Computed values

1. rhombohedral ordered ScTlTe1.75Se0.25 (R3m): DFT-PBEsol energy of formation -0.93 eV/atom
2. trigonal TaPbC2 (P3m1): MACE-MPA-0 (machine-learned potential) (remark: doubtful: it includes the strain energy of another functional's geometry) energy of formation 0.83 eV/atom
3. tetragonal Ti2WP2 (P4/mbm): DFT-r2SCAN energy of formation -0.93 eV/atom
4. monoclinic C28Cl14O6 (P21/c): DFT (LDA) (remark: doubtful: it includes the strain energy of another functional's geometry) energy of formation -0.23 eV/atom
5. tetragonal TiFe2Cd (P4/mmm): DFT-r2SCAN (remark: doubtful) energy of formation 0.09 eV/atom
6. orthorhombic TaIr2 (Cmmm): DFT-r2SCAN energy of formation -0.72 eV/atom
7. Zr2Ta2C3 (C2/m): PET-OMat-S (machine-learned potential) energy of formation -0.81 eV/atom
8. monoclinic Li2CaAsP (Cm): WC (remark: doubtful: it includes the strain energy of another functional's geometry) energy of formation -0.86 eV/atom
9. tetragonal Ti4RuRh (P4/mmm): DFT-r2SCAN energy of formation -0.62 eV/atom
10. tetragonal Hf4MoN4 (I4/m): r2SCAN+SOC energy of formation -1.57 eV/atom
11. NbCu7 (Fm-3m): SCAN (remark: doubtful: it includes the strain energy of another functional's geometry) energy of formation 0.22 eV/atom
12. monoclinic Be2Si2NAs3 (C2): DFT-PBEsol energy of formation -0.33 eV/atom
13. monoclinic AgSn2Se3 (C2/m), C2/m order: DFT-r2SCAN energy of formation -0.34 eV/atom
14. Ti2TaAl3 (Cmmm): DFT-HSE06 (remark: doubtful: it includes the strain energy of another functional's geometry) energy of formation -0.42 eV/atom
15. tetragonal ordered Sr0.5Ca0.5ZrO3 (P4/mmm): DFT-PBEsol energy of formation -3.30 eV/atom
16. hexagonal MoPt3 (P63/mmc): MACE-MPA-0 (machine-learned potential) energy of formation -0.26 eV/atom
17. ZrSe2O6 (P-3m1): rev-vdW-DF2 energy of formation -1.75 eV/atom; vs expt.: ZrSe2O6 (phase not stated): formation enthalpy -1609.5 kJ/mol (298.15 K, HF solution calorimetry)
18. cubic Ti4B3C (Pm-3m): MS2 (remark: doubtful: it includes the strain energy of another functional's geometry) energy of formation -0.42 eV/atom
19. orthorhombic LuSeCl (Pmmn): PET-OMat-S+D3(BJ) (machine-learned potential) energy of formation -2.17 eV/atom
20. monoclinic InLaAu2Zn2 (C2/m): SevenNet-l3i5 (machine-learned potential) energy of formation -0.52 eV/atom
21. TiPt2Al5 (I4/mmm): DFT-PBEsol energy of formation -0.70 eV/atom
22. Cd2Pd6B (Fm-3m): DFT-PBEsol energy of formation -0.40 eV/atom
23. cubic Hf6NiPt (Pm-3): DFT (LDA) energy of formation -0.32 eV/atom
24. tetragonal MgSc2Ge2 (P4/mbm): DFT-r2SCAN energy of formation -0.78 eV/atom
25. CaPbTe2 (P4/mmm): MACE-MPA-0 (machine-learned potential) energy of formation -1.05 eV/atom
26. trigonal ordered Hf0.75Zr0.25Se1.75Te0.25 (P3m1): PET-MAD-S 1.6 (machine-learned potential) (remark: doubtful: it includes the strain energy of another functional's geometry) energy of formation -1.48 eV/atom
27. tetragonal Mg3Au4Ga (P4/mmm): DFT-HSE06 energy of formation -0.48 eV/atom
28. ZrSiC2 (P-4m2): DFT-r2SCAN energy of formation -0.06 eV/atom
29. tetragonal KScSe2 (P4/mbm): SevenNet-0 (machine-learned potential) energy of formation -1.36 eV/atom
30. cubic Be4FeSn (F-43m): AM05 energy of formation -0.03 eV/atom
31. tetragonal TaMo6 (I4/mmm): DFT-HSE06 energy of formation -0.09 eV/atom
32. orthorhombic ZrCoNiCu (Pmmm): DFT (LDA) energy of formation -0.30 eV/atom